Task: estimate the PBEsol result for PtCd5 (space group P-62m) (on the lattice of PtAg5).
Answer: ρab (phonon-limited, 300 K) 4.452 μΩ-cm, phonon resistivity ρph parallel to c at T = 300 K 3.728 μΩ-cm, e-ph coupling constant 0.197 and mean free path of electrons at 300 K 24.77 nm

Q: What does LDA give for cubic CaZrO3 (space group Pm-3m) (remark: without LO-TO splitting)?
A: The ω_max(Γ) is 638 cm-1.

Task: estimate the r²SCAN+D3(BJ) result for KTe (space group #55) (remark: without LO-TO splitting).
Answer: ω_max(Γ) 160 cm-1

Task: estimate the BLYP result for ordered MgSi₀.₅Ge₀.₅Se₃ (space group #146).
Answer: energy of mixing ΔE_mix (reference states: MgGeSe₃ and MgSiSe₃, both in space group R3̄) 1.891 meV per atom

Q: What does PBEsol give for Pt₃Ti₂ZrSi₃ (space group #156) (biaxially strained by +1% in the (0001) plane)?
A: The strain energy Es is 3.327 meV per atom and the half-trace of the in-plane stress tensor (compression negative) is 3.051 GPa.

Task: estimate the PET-OMat-S (machine-learned potential) result for AuRh₅ (space group #123).
Answer: min. optical phonon freq. at Γ (imag. as negative) 70.05 cm-1

Task: estimate the PBEsol result for kesterite-type ZnCu₂GeSe₄.
Answer: formation energy from the elements -0.34 eV per atom

Task: estimate the rSCAN result for BiTiTe₂ (space group #187).
Answer: average DOS within approximately ±0.2 eV of the Fermi level 0.412 states/eV per atom, mean Fermi speed 5.422 10⁵ m/s, spin polarization near EF 33.79 % and highest spin moment of any atom 0.650 μ_B

Task: estimate the rVV10 result for GaAuSe₂ (space group #1).
Answer: direction-averaged hole mass mh (harmonic mean) 0.610 mₑ, Voigt–Reuss–Hill shear modulus 11.13 GPa, aggregate Young's modulus Y (VRH) 29.15 GPa and ν_VRH 0.309

Task: estimate the PBEsol result for TiAg₂Cs₂Te₄ (space group #21) (remark: doubtful).
Answer: orientationally averaged electronic relative permittivity εr,∞ 6.904 and directionally averaged long-wavelength refractive index 2.627

Task: estimate the HSE06 result for RhBa₂ (space group #186).
Answer: min. optical phonon freq. at Γ (imag. as negative) 10.77 cm-1

Q: What does GLLB-SC give for ordered Mg₀.₅Zn₀.₅Se (space group #160) (biaxially strained by -3.6% in the (0001) plane)?
A: The calculated band-gap energy is 3.06 eV.

Q: What does r²SCAN give for Al₂Ti₆As (space group #189)?
A: The ρab (phonon-limited, 300 K) is 123.4 μΩ-cm, the phonon resistivity ρph parallel to c at T = 300 K is 15.22 μΩ-cm, the e-ph coupling constant is 0.253 and the mean free path of electrons at 300 K is 4.994 nm.

Q: What does PBEsol give for Cu₄ZrCd (space group #216)?
A: The average DOS within approximately ±0.2 eV of the Fermi level is 0.221 states/eV per atom, the Voigt–Reuss–Hill shear modulus is 70.19 GPa, the aggregate Young's modulus Y (VRH) is 181.7 GPa, the C11 is 221.6 GPa, the C12 is 110.1 GPa and the C44 is 81.88 GPa.

Q: What does r²SCAN give for CsCl-type HfCo (at the lattice parameters of CoIn)?
A: The average nearest-neighbor distance is 2.692 Å and the average Hf-site bond length (8 nearest neighbors) is 2.692 Å.

Q: What does PBEsol give for AlRbCl₆ (space group #1)?
A: The orientationally averaged electronic relative permittivity εr,∞ is 2.505 and the directionally averaged long-wavelength refractive index is 1.583.

Q: What does PBEsol give for Cd₂Na₂F₄BrCl (space group #107)?
A: The C33 is 45.41 GPa, the C44 is 3.89 GPa, the ν_VRH is 0.374, the longitudinal sound velocity vl (polycrystalline) is 3.355 km/s, the speed of sound (shear waves, polycrystal) is 1.505 km/s and the Debye temperature (elastic) is 187.0 K.

Task: estimate the PBEsol result for ordered AgAlSeTe₀.₅S₀.₅ (space group #1) (at 2 GPa) (remark: without LO-TO splitting).
Answer: ω_max(Γ) 420 cm-1

Q: What does EAM (force field) give for L12 Al₃Ti (space group #221)?
A: The total energy with respect to the I4/mmm structure is -14.23 meV per atom.

Task: estimate the PBEsol result for NaTaN2 (space group R-3m) (remark: without LO-TO splitting).
Answer: ω_max(Γ) 664 cm-1

Q: What does PET-OMAD-S (machine-learned potential) give for Y6Zn4GaSn (space group C2/m)?
A: The formation energy from the elements is -0.50 eV per atom.

Q: What does r²SCAN give for ZrSc₂CaO₆ (space group #146) (applied [112̄0]–[0001] shear of +2.4%)?
A: The average nearest-neighbor distance is 2.079 Å, the min. O–1NN distance is 2.032 Å and the first-shell O bond distance (max.) is 2.495 Å.

Task: estimate the LDA result for Al₄Mo₂Y (space group #139).
Answer: volume per atom 16.5 Å3/atom

Q: What does PET-OMAD-S (machine-learned potential) give for KCsS (space group #131)?
A: The min. optical phonon freq. at Γ (imag. as negative) is 30.25 cm-1.

Q: What does mTASK give for Th₂NiMgN₄ (space group #25) (applied [001]–[100] shear of +3%)?
A: The calculated band-gap energy is 0.00 eV.

Q: What does HSE06 give for Ni₃Ag₂Co₃ (space group #156)?
A: The volume per atom is 13.3 Å3/atom.

Q: What does SCAN give for CuCo₂Nb (space group #225) (biaxially strained by -1.5% in the (001) plane)?
A: The average DOS within approximately ±0.2 eV of the Fermi level is 0.314 states/eV per atom, the mean Fermi speed is 3.487 10⁵ m/s, the strain energy Es is 2.169 meV per atom and the half-trace of the in-plane stress tensor (compression negative) is -1.493 GPa.

Task: estimate the r²SCAN result for ordered Si₀.₅Sn₀.₅ (space group #156) (+2.4% (101̄0) biaxial strain, out-of-plane dimension fixed).
Answer: calculated band-gap energy 0.00 eV

Task: estimate the HSE06 result for AuTi₃ (space group #123) (biaxially strained by +1% in the (001) plane).
Answer: average DOS within approximately ±0.2 eV of the Fermi level 0.561 states/eV per atom, mean Fermi speed 2.860 10⁵ m/s, strain energy Es 2.201 meV per atom and half-trace of the in-plane stress tensor (compression negative) 1.931 GPa

Q: What does r²SCAN+D3(BJ) give for ordered Si₀.₂₅Ge₀.₇₅Cl₂ (space group #6)?
A: The formation energy from the elements is -0.99 eV per atom.

Q: What does r²SCAN give for Al₂In₅AsSb₆ (space group #160)?
A: The formation energy from the elements is -0.26 eV per atom.

Q: What does PET-MAD-S 1.6 (machine-learned potential) give for Au5In (space group P-6m2)?
A: The min. optical phonon freq. at Γ (imag. as negative) is 29.62 cm-1.